DFT results

Compound	Space group	System	Method	Remark	Result
V5Si4	P41212	-	r²SCAN	-	bulk modulus 172 GPa
Au3SbN20O56	P-1	-	HSE06+D3	-	formation energy -0.17 eV per atom
Hg5Gd	P-62m	-	r²SCAN	-	density 13.35 g/cm³; energy above competing phases 20 meV/atom; cohesive energy 1.31 eV/atom; states at Fermi level 0.35 per eV per atom
SnTi4O10	P-1	-	r²SCAN+rVV10	-	shear modulus 107 GPa; Young's modulus 275 GPa
Sn2Cd2SbP3	C2	-	HSE	-	volume 27.6 Å³ per atom
Al3La4O10	I4/mmm	-	r²SCAN+rVV10	-	bulk modulus 200 GPa
FeLaSi2	Cmcm	-	r²SCAN	-	shear modulus 69 GPa; Young's modulus 166 GPa
ZnNi2B	C2/m	-	r²SCAN+rVV10	-	bulk modulus 200 GPa
Re3TiSc2	R-3m	-	r²SCAN	-	volume 17.4 Å³ per atom
GaRb3Se3	C2/m	-	r²SCAN+rVV10	-	elongation of the equilibrium shape 1.14; flatness of the equilibrium shape 1.27; share of the equilibrium shape on its main form of face 37 %; mean surface energy of the equilibrium shape 0.30 J/m²; formation energy of a 5 nm particle -1.180 eV per atom; sphericity of the equilibrium shape 0.919
AgSrAsO4	Cmcm	-	r²SCAN, from the elastic constants	-	longitudinal sound speed of a polycrystal 4.78 km/s; shear sound speed of a polycrystal 2.20 km/s; Debye temperature from the elastic constants 291 K
HfAl12Sr7O24Se2	Cm	-	HSE	-	computed band gap 2.03 eV
NiPrSi2(1 0 1) surface	Cmcm	treated as non-magnetic	r²SCAN	-	surface energy 1.50 J/m²
Li3CuF6	R-3	-	r²SCAN+U+rVV10	-	bulk modulus 64 GPa
O3-ScNaO2	R-3m	-	G0W0 from r²SCAN	-	computed least direct gap by G0W0 with spin-orbit coupling 7.61 eV; computed excess of the least direct gap over the band gap by G0W0 with spin-orbit coupling 0.70 eV
Er3Tb2Ge4	P21/c	-	r²SCAN	4f moments left out	magnetic moment 0.00 μB per atom